DD-r²SCAN predicts that a substitutional Co impurity at the Hf site in monoclinic hafnia [P21/c, monoclinic] (N↑ − N↓ equivalent to 2 μB at q = +1 and 3 μB at q = 0, higher-lying local minimum at q = 0) (remark: the same atoms are lower as another defect; the spin is unsure; a lower electronic state was found; such values missed their lab check) has an E(q = +1, Req of q = 0) − E(q = +1, Req of q = +1) of 1.02 eV, a Huang–Rhys factor on the q = +1 potential energy surface, starting from the q = 0 structure of 22, an effective harmonic phonon energy of the q = +1 potential energy curve in the +1/0 configuration coordinate diagram of 40 meV, an E(q = 0, Req of q = +1) − E(q = 0, Req of q = 0) of 1.22 eV, a Huang–Rhys factor on the q = 0 potential energy surface, starting from the q = +1 structure of 28 and an effective harmonic phonon energy of the q = 0 potential energy curve in the +1/0 configuration coordinate diagram of 39 meV.